r²SCAN+rVV10 run on SiMe3Cl adsorbed on fluorinated monoclinic HfO2(-111), with 18.3 F per nm², adsorbed as the whole molecule, 0.76 per square nanometre (remark: the surface is metastable, as it has a lower form; a bond of the surface opens) finished: min. d(Cl–Hf), adsorbate Cl to surface Hf = 2.65 Å, largest Δd(Si-Cl) on adsorption = 0.132 Å, largest Δd(Si-C) on adsorption = -0.021 Å